MgMoO₄ (magnesium molybdate) (space group I4₁32), temperature: 500 by r²SCAN+U => share of the heat-carrying phonons' scattering that is by four-phonon collisions at 500 K by the Boltzmann equation in r2SCAN+U 9.8 %